{"compound": "ReAl", "space_group": "Pm-3m", "method": "DFT (LDA)", "density of states within about 0.2 eV of the Fermi energy [states/eV per atom]": 0.997, "Fermi-surface average of vF [10⁵ m/s]": 5.866}
{"compound": "γ-FeSi2", "system": "strained +3% in shear between [110] and [001]", "method": "r2SCAN-L", "density of states within about 0.2 eV of the Fermi energy [states/eV per atom]": 0.876, "Fermi-surface average of vF [10⁵ m/s]": 3.998, "strain energy [meV/atom]": 1.392, "shear stress [GPa]": 1.175}